Computed values

Q: What does PBE give for a Sb-for-Ge substitution in B20 RuGe (1/16 substitution) (remark: doubtful: it includes the strain energy of another functional's geometry)?
A: The ΔE_sub is 1.1 eV.

Task: estimate the PBE result for a (111)-oriented surface of diamond (C) (16.5 Å film with H-terminated surfaces).
Answer: ionization potential 3.5 eV

Q: What does HSE06@PBE give for the (100) surface of YNbO4 in P21 (15.3 Å film)?
A: The ionization potential is 8.0 eV.

Task: estimate the PBE result for BaSrZrTiO6 in F-43m.
Answer: conduction-band effective mass 0.61 mₑ

Q: What does r2SCAN give for a (110)-oriented surface of tetragonal YScN2 in #123 (t_film = 21.3 Å)?
A: The ionization potential is 3.4 eV.

Task: estimate the r2SCAN result for monoclinic CaY2Se4 in #10.
Answer: computed VBM–CBM gap 1.5 eV

Task: estimate the PBE result for a (110)-oriented surface of cubic NiSi2 in #225 (t_film = 9.6 Å).
Answer: DOS near EF (about ±0.2 eV) 0.320 states/eV per atom

Q: What does LDA give for trigonal HfMoS2Te2 in #156?
A: The DOS near EF (about ±0.4 eV) is 0.443 states/eV per atom.

Task: estimate the WC result for a (010)-oriented surface of monoclinic Ga3Al2P4As in #8 (t_film = 7.8 Å).
Answer: computed minimum direct band gap 1.450 eV

Task: estimate the PBEsol result for the (10-10) surface of delta′-NbN in P63/mmc (10.2 Å film).
Answer: surface formation energy 2.6 J/m²

Q: What does PW91 give for a (111)-oriented surface of cubic Cd in #225 (t_film = 22.7 Å) (remark: doubtful: the k-mesh, or the interpolation on it, may be too coarse)?
A: The DOS near EF (about ±0.2 eV) is 0.304 states/eV per atom.

Task: estimate the SevenNet-0 (machine-learned potential) result for the (010) surface of CrAs in Pnma (3.6 Å film).
Answer: surface formation energy 0.8 J/m²